Calculated properties

A Si atom (in SiH3; bonded to 3 H, and to O of the surface) of the adsorbed product of the step O-H* + SiH3(NiPr2) → O-SiH3* + HNiPr2 on amorphous InGaZnO4 surface with OH at an areal density of 6.9 nm⁻² (adsorbed at an areal density of 0.86/nm²) was studied in PBEsol ΔSCF on r2SCAN+rVV10 geometries (remark: its lab check passed, but had no case like this; one small patch, and a learned potential made the glass; the surface is metastable, as it has a lower form; the product may have lower forms), where its Si 2p3/2 XPS binding energy referred to the vacuum level of the surface before adsorption and calibrated to a single measured peak equals 105.90 eV.
(cyclopentadienyl)tris(dimethylamido)hafnium adsorbed on a full inhibitor layer of iodoethane (bound by EtI → C2H4* + I* + ½ H2; 2.5 per nm²) on clean ruthenium (0001) surface (supercell area of 1.57 nm²) was studied in optB88-vdW//r2SCAN+rVV10 (remark: not checked against measurements), where its adsorption energy for molecular (undissociated) adsorption, negative if favorable equals -1.00 eV.
A Si atom (in F3Si; bonded to 3 F, and to O of the surface) of reacted SiF4 (split into F3Si (on O) and F (on Mo)) on Mo(110) slab with a p(2×1) array of O adatoms in threefold-coordinated hollows (½ monolayer) (adsorbed at an areal density of 0.89/nm²) was studied in r2SCAN on r2SCAN+rVV10 geometries (remark: other products may be lower), where its Bader atomic charge q(Si) in the electronic ground state equals 3.25 e, its Bader charge on Si in the core-hole state, including the charge of the hole equals 3.52 e and its extra electrons in the adsorbate's Bader volumes with the core hole relative to the ground state (overestimate of charge transfer) equals 0.46.
The reaction [C2F3O2]* + Hf(NMe2)4 → NMe2* + [C2F3O2]Hf(NMe2)3 (Hf(NMe2)4 = tetrakis(dimethylamido)hafnium) at a full inhibitor layer of CF3COOH (bound by CF3COOH + OH* → C2O2F3* + H2O; 3.4 per nm²), less one molecule per cell, on a-SiO2 slab with 4.1 surface OH per nm² (supercell area of 1.45 nm²) was studied in optB88-vdW//r2SCAN+rVV10 (remark: not checked against measurements; one patch of a glass that a learned potential made; the separated products may be too high; the slab has a lower form), where its overall reaction energy, separated reactants to separated products equals -0.81 eV.
Within HSE06, a pair made of F replacing O and an O vacancy defect in monoclinic zirconia (charge 0, spin 1/2, on the O site with 4 Zr at a mean 2.21 Å and the O site with 3 Zr at a mean 2.09 Å, about C1 symmetry, nucleus: O with 3 Zr at 2.05 to 2.14 Å, 5.08 Å from the atom with the most spin) is found to have a ¹⁷O A_iso of -4.82 MHz, a ¹⁷O anisotropic HFCC A_aniso (A∥ = A_iso + 2A_aniso) of -0.74 MHz, a ¹⁷O CQ of -0.75 MHz, an EFG asymmetry parameter η of 0.54, a N↑ − N↓ in the atom's Voronoi cell of 0.006 electrons and a local s-channel spin population (PAW-sphere projection) of 0.001 electrons.
The etch step (*N)3SiF + H2O(g) → (*N)2SiF(OH) + *NH (H2O breaking the Si-N back bond) on amorphous Si3N4 with 4.3 × 10¹⁴ F/cm² and 4.3 × 10¹⁴ NH/cm² (Si site with initial bond lengths Si-F 1.58 Å and Si-N 1.73, 1.77, 1.80 Å, breaking the 1.80 Å bond, 1.16 nm² cell) was studied in HSE06-D3(BJ)//r2SCAN+rVV10 (remark: not checked against measurements; its edge-sharing tetrahedra may be unusually reactive; one patch of a glass that a learned potential made; one site of one small amorphous model; the surface is metastable, as it has a lower form), where its E_rxn (product minus isolated reactants) equals -1.58 eV.
Within vdW-DF2, RuCpEt(CO)2 adsorbed on bare β-Mo2N(001) (molecular adsorbate, areal density 0.69 nm⁻²) (remark: partly dissociated, with a bond stretched by over 18%; the surface is metastable, as it has a lower form) is found to have a minimum Ru-Mo distance between adsorbate Ru and surface Mo of 2.67 Å.
CO adsorbed on Si(100)-(2×1) with one OH and one H per dimer, all OH on the same side of the row (molecular adsorbate, areal density 0.85 nm⁻²) was studied in RPA+rSE@PBEsol//r2SCAN+rVV10 (remark: not checked against measurements; at best metastable, as a reacted form is lower in r2SCAN+rVV10), where its adsorption energy E_ads (negative = exothermic) equals -0.21 eV.
Within r2SCAN molecular dynamics, one impact of a neutral 25 eV Ar atom on clean m-HfO2(-111) (incident along the normal, aimed at a point 0.1 Å from the highest Hf atom, on a line that passes 1.69 Å from O at the top and 0.10 Å from Hf 0.9 Å below the top, slab at 0 K) (remark: one trajectory, not a mean) is found to have a kinetic energy of the remaining atoms at the end of the simulation (165 fs) of 4.84 eV, a potential-energy increase ΔEp in the final frame, at 165 fs of 8.68 eV and a total energy absorbed by the damping that represents the bulk at the final time of 165 fs of 0.47 eV.
Within BEEF-vdW on rescaled rev-vdW-DF2 geometries, hafnium substituting for a single silicon atom 3.1 Å beneath the nickel-terminated (100) surface of delta-Ni2Si (unit cell with b < a < c) (remark: the same calculation in rev-vdW-DF2 missed its lab check on pure metals; metastable, as a structure with a displaced host atom lies lower; reference state: metastable, as a structure with a displaced host atom lies lower) is found to have an energy of the impurity at this site relative to the same kind of site 3.5 Å deep (negative means more stable here) of -0.10 eV.
MoO2Cl2 adsorbed on a full inhibitor layer of ethanol (bound by EtOH → C2H5O* + ½ H2; 4.7 per nm²) on clean copper (111) surface (supercell area of 1.48 nm²) was studied in transition-state theory on rev-vdW-DF2//r2SCAN+rVV10 (remark: not checked against measurements; the inhibitors move aside, over an unknown barrier; with estimated vibrations), where its Arrhenius activation energy of molecular desorption at 400 °C equals 1.30 eV, its log10 of the first-order rate constant for molecular desorption in s⁻¹ at 250 °C equals 4.8, its log10 of the first-order rate constant for molecular desorption in s⁻¹ at 400 °C equals 7.7 and its log10 of the first-order rate constant for molecular desorption in s⁻¹ at 550 °C equals 9.4.
Within r2SCAN + a Boltzmann size-effect model, orthorhombic CuS2 (copper disulfide) (space group Pnnm) (single-crystalline, (001) top surface, I ∥ [100], specularity parameter p = 0 at all surfaces) (remark: not checked against measurements; its bulk resistivity comes from a calculation that missed its lab check) is found to have a thin-film resistivity at 295 K and 5 nm thickness of 27.2 μΩ-cm, a thin-film resistivity at 295 K and 10 nm thickness of 21.9 μΩ-cm and a thin-film resistivity at 295 K and 20 nm thickness of 19.3 μΩ-cm.
Within RPBE//rev-vdW-DF2, H loss from NH2N* to give NHN* and H* on the N-terminated (10-11) facet of epsilon-TaN (remark: not checked against measurements) is found to have a reaction energy relative to isolated adsorbed species, without coadsorbate interactions of -0.90 eV.